{"compound": "CuInSnTeSe3", "space_group": "P1", "system": "+2.4% uniaxial strain along [010]", "method": "PBEsol", "strain energy [meV per atom]": 1.230, "uniaxial normal stress (compression negative) [GPa]": 0.667}
{"compound": "SnZnGe2O6", "space_group": "R3", "system": "R3 atomic arrangement with 29% mixed pairs", "method": "GAM", "remark": "doubtful: it includes the strain energy of another functional's geometry", "formation energy [eV/atom]": -1.1}
{"compound": "Au4NiCd", "space_group": "P4/mmm", "method": "MS-B86bl", "electronic DOS in a window of about ±0.2 eV centered on the Fermi energy [states/eV per atom]": 0.430}
{"compound": "SrRuN3", "space_group": "Cmcm", "method": "r2SCAN", "density ρ [g/cc]": 5.197, "mean distance to the closest neighbouring atom [Å]": 1.762, "lattice parameter a [Å]": 4.064, "cell length b [Å]": 12.65, "unit-cell edge length c [Å]": 5.738, "average of the 2 shortest interatomic distances from the Sr site [Å]": 2.613}
{"compound": "Ga4Al4Sb5As3", "space_group": "P3m1", "method": "optPBE-vdW", "average volume per atom [Å³ per atom]": 28}
{"compound": "ZrVS3Se", "space_group": "Pm", "method": "MS-B86bl", "magnetic moment per atom [μB/atom]": 0.2}
{"compound": "Cs3KRb2O6", "space_group": "Imm2", "system": "ε_biax = +2.4% in the (001) plane", "method": "HSE06", "electron effective mass [mₑ]": 0.67}
{"compound": "NbNi7", "space_group": "Fm-3m", "method": "MS-PBEl", "remark": "doubtful", "formation energy [eV/atom]": -0.1}